Simulation summary

linear response in r²SCAN predicts that rhombohedral Li4CuGa3 (R3m, #160) (spin-orbit: if heavy) has an EPC constant λ of 0.37. HSE06+D3 predicts that rhombohedral IrTe6Cl3 (R-3c, #167) has a net magnetic moment μ of 0.00 μB per atom. DFT (r2SCAN) predicts that SmZnSn (P63/mmc) (remark: 4f moments left out) has a net magnetic moment μ of 0.00 μB per atom. DFT (r2SCAN) gives Mn5Ge (Cmmm) an atomic volume of 13.9 Å³ per atom. hybrid DFT (HSE06) gives Mg7SiN6 (Ibam) a theoretical minimum direct band gap of 3.00 eV, a mass per unit volume of 2.97 g/cm³ and a signed distance to the hull of all other phases (positive above) of 80 meV atom⁻¹. DFT (r2SCAN) predicts that a (10-10) slab of hexagonal Zr5CuBi3 (P6_3/mcm, #193) has a work function Φ of 4.01 eV. r²SCAN, with independent particles gives orthorhombic InGa4 (Imma, #74) a k_film(193 nm) of 2.05 and a 193 nm refractive index (RI) of the film of 0.15. r²SCAN+rVV10 predicts that monoclinic RhTh3Te2 (C2/m, #12) has a mass per unit volume of 9.65 g/cm³, a signed distance to the hull of all other phases (positive above) of 0 meV atom⁻¹, an E_coh per atom of 6.17 eV per atom and a D(E_F) of 0.37 per eV per atom.